Hf0.5Zr0.5O2 in the polar orthorhombic Pca2_1 structure with Gd replacing 6.25% and Sc replacing 6.25% of the cations, charge-balanced by vacancies on 3.12% of the O sites, fully relaxed, one Hf14Zr14Gd2Sc2O62 special quasirandom structure (SQS), single-domain, x_1 along the long axis and x_3 along P, with P referenced to fluorite | r2SCAN (remark: not checked against measurements; the polar phase is strongly distorted) | second-order elastic constant C11 309 GPa | second-order elastic constant C22 406 GPa | second-order elastic constant C33 401 GPa | second-order elastic constant C23 132 GPa | second-order elastic constant C13 98 GPa | second-order elastic constant C12 121 GPa
wurtzite-type Al0.67Sc0.33N with boron substituted on 16.7% of the cation sites, (0001) film, ε_xx = ε_yy = 0%, single SQS cell (Al24Sc16B8N48), single ferroelectric domain | PBEsol (remark: not checked against measurements) | second-order elastic constant C11 277 GPa | second-order elastic constant C12 149 GPa | second-order elastic constant C13 125 GPa | second-order elastic constant C33 183 GPa | second-order elastic constant C44 92 GPa
wurtzite-type GaN with lutetium substituted on 8.33% of the cation sites, no applied stress, one SQS realization with cell contents Ga44Lu4N48, uniformly poled (one domain) | HSE06 (remark: not checked against measurements) | second-order elastic constant C11 333 GPa | second-order elastic constant C12 133 GPa | second-order elastic constant C13 107 GPa | second-order elastic constant C33 339 GPa | second-order elastic constant C44 92 GPa
polar orthorhombic (Pca21) ZrO2 with Al on 6.25% of the cation sites, compensating vacancies on 1.56% of the O sites and uncompensated vacancies on 1.56% of the O sites, stress-free, one quasi-random Zr30Al2O62 cell, single domain, axis 1 the long one and 3 along the polarization as counted from fluorite | HSE06 (remark: not checked against measurements) | second-order elastic constant C11 308 GPa | second-order elastic constant C22 385 GPa | second-order elastic constant C33 388 GPa | second-order elastic constant C23 129 GPa | second-order elastic constant C13 91 GPa | second-order elastic constant C12 120 GPa
polar orthorhombic (Pca21) ZrO2 with Lu on 3.12% of the cation sites and Nb on 3.12% of the cation sites, stress-free, one quasi-random Zr30LuNbO64 cell, single domain, axis 1 the long one and 3 along the polarization as counted from fluorite | PBEsol (remark: not checked against measurements) | second-order elastic constant C11 358 GPa | second-order elastic constant C22 371 GPa | second-order elastic constant C33 359 GPa | second-order elastic constant C23 124 GPa | second-order elastic constant C13 109 GPa | second-order elastic constant C12 142 GPa
polar o-Hf0.5Zr0.5O2 with 3.12% of the cations replaced by Ca and 1.56% of the O sites left vacant as compensation, film orientation (111), biaxial strain 0%, alloy model: one Zr16Hf15CaO63 SQS, domain state: single, tensor axes: 1 = long axis, 3 = P direction from the fluorite reference | r2SCAN (remark: not checked against measurements) | second-order elastic constant C11 357 GPa | second-order elastic constant C22 388 GPa | second-order elastic constant C33 387 GPa | second-order elastic constant C23 128 GPa | second-order elastic constant C13 109 GPa | second-order elastic constant C12 139 GPa
wurtzite-type ZnO with calcium substituted on 8.33% of the cation sites, (0001) film, ε_xx = ε_yy = +1%, single SQS cell (Zn44Ca4O48), single ferroelectric domain | r2SCAN+rVV10 (remark: not checked against measurements) | second-order elastic constant C11 197 GPa | second-order elastic constant C12 126 GPa | second-order elastic constant C13 110 GPa | second-order elastic constant C33 167 GPa | second-order elastic constant C44 38 GPa
HfO2 in the polar orthorhombic Pca2_1 structure with Y replacing 12.5% and Ti replacing 6.25% of the cations, charge-balanced by vacancies on 3.12% of the O sites, fully relaxed, one Hf26Y4Ti2O62 special quasirandom structure (SQS), single-domain, x_1 along the long axis and x_3 along P, with P referenced to fluorite | PBEsol (remark: not checked against measurements; the polar phase is strongly distorted) | second-order elastic constant C11 352 GPa | second-order elastic constant C22 382 GPa | second-order elastic constant C33 384 GPa | second-order elastic constant C23 129 GPa | second-order elastic constant C13 111 GPa | second-order elastic constant C12 143 GPa
polar orthorhombic (Pca21) Hf0.5Zr0.5O2 with Ce on 6.25% of the cation sites, film orientation (001), biaxial strain 0%, alloy model: one Hf15Zr15Ce2O64 SQS, domain state: single, tensor axes: 1 = long axis, 3 = P direction from the fluorite reference | r2SCAN+rVV10 (remark: not checked against measurements) | second-order elastic constant C11 378 GPa | second-order elastic constant C22 394 GPa | second-order elastic constant C33 383 GPa | second-order elastic constant C23 132 GPa | second-order elastic constant C13 116 GPa | second-order elastic constant C12 151 GPa
polar o-Hf0.5Zr0.5O2 with 9.38% of the cations replaced by Ni and 4.69% of the O sites left vacant as compensation, fully relaxed, one Zr15Hf14Ni3O61 special quasirandom structure (SQS), single-domain, x_1 along the long axis and x_3 along P, with P referenced to fluorite | r2SCAN+rVV10 (remark: not checked against measurements) | second-order elastic constant C11 336 GPa | second-order elastic constant C22 357 GPa | second-order elastic constant C33 355 GPa | second-order elastic constant C23 123 GPa | second-order elastic constant C13 111 GPa | second-order elastic constant C12 140 GPa
Be-substituted wurtzite AlN, 18.8% on cation sites, with 6.25% of N sites vacant to compensate, no applied stress, one SQS realization with cell contents Al39Be9N45, uniformly poled (one domain) | r2SCAN (remark: not checked against measurements) | second-order elastic constant C11 344 GPa | second-order elastic constant C12 124 GPa | second-order elastic constant C13 101 GPa | second-order elastic constant C33 325 GPa | second-order elastic constant C44 106 GPa
Be/O co-substituted wurtzite GaN (4.17% of cation sites Be, 4.17% of anion sites O), no applied stress, one SQS realization with cell contents Ga46Be2N46O2, uniformly poled (one domain) | HSE06 (remark: not checked against measurements) | second-order elastic constant C11 347 GPa | second-order elastic constant C12 123 GPa | second-order elastic constant C13 93 GPa | second-order elastic constant C33 396 GPa | second-order elastic constant C44 98 GPa
polar orthorhombic (Pca21) ZrO2 with Bi on 12.5% of the cation sites and compensating vacancies on 3.12% of the O sites, stress-free, one quasi-random Zr28Bi4O62 cell, single domain, axis 1 the long one and 3 along the polarization as counted from fluorite | r2SCAN+rVV10 (remark: not checked against measurements) | second-order elastic constant C11 281 GPa | second-order elastic constant C22 312 GPa | second-order elastic constant C33 314 GPa | second-order elastic constant C23 108 GPa | second-order elastic constant C13 89 GPa | second-order elastic constant C12 114 GPa
wurtzite GaN with 25% Mg and 8.33% Mo on the cation sublattice, no applied stress, one SQS realization with cell contents Ga32Mg12Mo4N48, uniformly poled (one domain) | r2SCAN (remark: not checked against measurements; the gap is narrow, which makes responses unsure) | second-order elastic constant C11 269 GPa | second-order elastic constant C12 109 GPa | second-order elastic constant C13 90 GPa | second-order elastic constant C33 272 GPa | second-order elastic constant C44 74 GPa
polar orthorhombic (Pca21) HfO2 with Nb on 3.12% of the cation sites and N on 1.56% of the anion sites, stress-free, one quasi-random Hf31NbO63N cell, single domain, axis 1 the long one and 3 along the polarization as counted from fluorite | r2SCAN (remark: not checked against measurements) | second-order elastic constant C11 381 GPa | second-order elastic constant C22 416 GPa | second-order elastic constant C33 412 GPa | second-order elastic constant C23 134 GPa | second-order elastic constant C13 109 GPa | second-order elastic constant C12 142 GPa
polar o-ZrO2 with 3.12% of the cations replaced by Ca and 1.56% of the O sites left vacant as compensation, film orientation (111), biaxial strain +1%, alloy model: one Zr31CaO63 SQS, domain state: single, tensor axes: 1 = long axis, 3 = P direction from the fluorite reference | r2SCAN (remark: not checked against measurements) | second-order elastic constant C11 305 GPa | second-order elastic constant C22 365 GPa | second-order elastic constant C33 368 GPa | second-order elastic constant C23 119 GPa | second-order elastic constant C13 90 GPa | second-order elastic constant C12 116 GPa